DFT results

| formula | symmetry | functional | remark | direct optical absorption onset E_onset at 1 μm⁻¹ [eV] | calculated onset–gap separation (E_onset − E_gap) [eV] | direct optical absorption onset E_onset at 10 μm⁻¹ [eV] | absorption coefficient at 589 nm from direct transitions [per μm] | photovoltaic efficiency limit of a 0.5 μm film from direct optical transitions [%] |
|---|---|---|---|---|---|---|---|---|
| Rb2PuF6 | P-3m1 | r2SCAN shifted to the HSE06 gap | - | 6.83 | 2.87 | 8.04 | 0.00 | 0.0 |
| NaTlMgF6 | P42nm, tetragonal | r2SCAN shifted to the HSE06 gap | - | 5.85 | 0.38 | 6.19 | 0.00 | 0.0 |
| BaAgPdF6 | P1 | r2SCAN shifted to the HSE06 gap | - | 2.81 | 0.07 | 3.28 | 0.00 | 4.7 |
| RbMg(CO3)F | P-62m, hexagonal | r2SCAN shifted to the HSE06 gap | - | 8.37 | 1.59 | 8.50 | 0.00 | 0.0 |
| RbCuS | Pnma, orthorhombic | r2SCAN+rVV10 shifted to the HSE06 gap | - | 2.95 | 0.00 | 3.17 | 0.00 | 5.2 |
| MgWO4 | Pbcn | r2SCAN shifted to the HSE06 gap | - | 4.48 | 0.04 | 4.84 | 0.00 | 0.0 |
| BaMn(PO4)2 | C2/m, monoclinic | r2SCAN+U shifted to the HSE06 gap | - | 3.56 | 0.17 | 3.85 | 0.00 | 1.0 |
| NaNd2RuO6 | P21/c, monoclinic | r2SCAN shifted to the HSE06 gap | 4f levels left out | 2.92 | 0.16 | 3.09 | 0.00 | 4.8 |
| C14H28CuN2O12S2 | P-1, triclinic | r2SCAN+rVV10 shifted to the HSE06 gap | - | 4.39 | 0.88 | 6.38 | 0.00 | 0.3 |
| OsC4O4Cl2 | C2/c, monoclinic | r2SCAN+rVV10 shifted to the HSE06 gap | - | 4.29 | 0.07 | 4.54 | 0.00 | 0.0 |
| Sr5Al3F19 | I4/m, tetragonal | r2SCAN shifted to the HSE06 gap | - | 9.38 | 0.08 | 10.69 | 0.00 | 0.0 |
| Ba2CdO2I2 | C2/m, monoclinic | r2SCAN+rVV10 shifted to the HSE06 gap | - | 4.61 | 0.18 | 4.97 | 0.00 | 0.0 |